Calculated properties

Task: estimate the r²SCAN+SOC result for tetragonal Fr2CuF5 (P4/mmm) (remark: doubtful: the average over energy may be far from the value at the Fermi level itself, and can even change the other way).
Answer: density of states N(E) averaged over approximately EF ± 0.2 eV 0.376 states/eV per atom

Q: What does MN15-L give for tetragonal Fe3Co2 (I4/mmm)?
A: The net magnetic moment μ is 2.4 μB per atom.

Task: estimate the TASK result for monoclinic GeF4 (C2/c).
Answer: calculated direct band gap 8.489 eV

Q: What does HSE06 hybrid DFT give for Sn3P4 (P-43m)?
A: The calculated bandgap energy is 1.5 eV.

Task: estimate the HISS result for Au2CuIn (I-4m2).
Answer: density of states N(E) averaged over approximately EF ± 0.2 eV 0.234 states/eV per atom and ⟨vF⟩ 12.92 10⁵ m/s

Task: estimate the SevenNet-l3i5 (machine-learned potential) result for tetragonal HfTiCoIn (P4mm).
Answer: V/N 18 Å³/atom

Q: What does SevenNet-0 (machine-learned potential) give for tetragonal Cs2N3Cl (P4/mbm)?
A: The arithmetic mean of the Voigt and Reuss shear moduli is 5.98 GPa, the Hill-averaged Young's modulus is 15.64 GPa, the elastic stiffness coefficient c11 is 25.52 GPa, the elastic stiffness coefficient c12 is 11.82 GPa, the elastic stiffness coefficient c13 is 5.97 GPa and the elastic stiffness coefficient c33 is 24.14 GPa.

Task: estimate the HSE06 hybrid DFT result for trigonal Mg4Cd4S7Se (P3m1).
Answer: density ρ 3.597 g cm⁻³, mean nearest-neighbor separation 2.490 Å, a 4.114 Å, lattice constant c 26.78 Å and mean Cd-site bond distance (CN = 4) 2.541 Å

Q: What does SevenNet-0 (machine-learned potential) give for NaScTe2 (P63/mmc)?
A: The V/N is 30 Å³/atom.

Q: What does DFT-LDA give for monoclinic Sn2MnTe4 (C2/m) (spins 120° spiral)?
A: The net magnetic moment μ is 0.0 μB per atom.

Q: What does GGA-PBEsol give for monoclinic Li2GeSe3 (Cm)?
A: The formation energy is -0.6 eV atom⁻¹.

Task: estimate the GW (G0W0 from r²SCAN) result for cubic LiBa4Bi3O12 (Im-3m) (on the lattice of LiBa4Ta3O12).
Answer: calculated bandgap energy 2.6 eV